DFT results

Task: estimate the DFT (PBEsol) result for Mn₂Co₂N in Cmmm.
Answer: DOS within ~0.2 eV of EF 0.740 states/eV per atom, spin polarization P close to the Fermi level 22.62 % and largest local spin magnetic moment μ_spin 2.522 μB

Task: estimate the DFT (r2SCAN) result for PtCu in R3̄m (on the lattice of PtAu).
Answer: DOS within ~0.2 eV of EF 0.454 states/eV per atom and average electron speed at the Fermi level 7.601 10⁵ m/s

Q: What does PW91 give for VMoZn₆ in P4/mmm (+0.8% biaxial strain in the (100) plane)?
A: The DOS within ~0.2 eV of EF is 0.313 states/eV per atom.

Q: What does DFT (r2SCAN) give for tetranickel nitride in P4̄3m?
A: The DOS within ~0.2 eV of EF is 0.852 states/eV per atom.

Q: What does AM05 give for face-centered cubic elemental ruthenium?
A: The DOS within ~0.2 eV of EF is 1.042 states/eV per atom, the average electron speed at the Fermi level is 6.961 10⁵ m/s, the Voigt–Reuss–Hill shear modulus is 203.5 GPa, the Young's modulus (Voigt–Reuss–Hill average) is 510.4 GPa, the Poisson's ratio from the Hill-averaged bulk and shear moduli is 0.254 and the longitudinal sound velocity vl (polycrystalline) is 6.994 km/s.
Experimentally, Ru (P63/mmc) has a Young's modulus of 414 GPa (static) and a longitudinal speed of sound of 6.534 km/s (298 K). Experimentally, Ru (hcp, P63/mmc) has a shear modulus of 170 GPa (298 K, annealed) and a Poisson's ratio of 0.25.

Task: estimate the DFT (PBE) result for MnVAs₂Br₂ in Pm (at 0.5 GPa) (remark: doubtful).
Answer: DOS within ~0.2 eV of EF 0.395 states/eV per atom and spin polarization P close to the Fermi level 10.54 %

Q: What does DFT (PBEsol) give for Li₂Sn₂C₃ in R3m?
A: The DOS within ~0.2 eV of EF is 0.325 states/eV per atom.

Task: estimate the DFT (r2SCAN) result for PtCo₂Ni in P3m1.
Answer: DOS within ~0.2 eV of EF 0.728 states/eV per atom, average electron speed at the Fermi level 4.236 10⁵ m/s, spin polarization P close to the Fermi level -58.26 % and largest local spin magnetic moment μ_spin 1.963 μB